DFT results

[r2SCAN+SOC] Ba₂PtSi (No. 38): N(E) within ~0.2 eV of EF = 0.489 states/eV per atom
[r2SCAN] (100) ZrTaCoSi₂ surface (No. 119), 5.7 Å film: N(E) within ~0.2 eV of EF = 0.476 states/eV per atom, spin polarisation near the Fermi level = -30.89 %, maximum local spin moment = 1.401 μ_B